Simulation summary

| compound | case | functional | remark | ⁷¹Ga quadrupole coupling C_Q (eQV_zz/h) [MHz] |
|---|---|---|---|---|
| non-crystalline InGaZnO4 | Ga atom (bonded to 4 O; 3.78 Å from the defect) at an O vacancy holding two H (charge 0; as two H on metals; the missing O was bonded to 2 Ga and 1 Zn; nearest metals Ga at 1.7 Å, Ga at 1.9 Å, Zn at 2.0 Å, Zn at 3.8 Å and In at 3.9 Å) | HSE06 on r2SCAN geometries | such values missed their lab check; a learned potential made the glass | 10.8 |